Computed values

Task: estimate the r²SCAN with HSE06 band edges result for Ta2AlC on diamond(001) (remark: this method failed its lab check).
Answer: n-type SBH 3.81 eV and p-type SBH 1.48 eV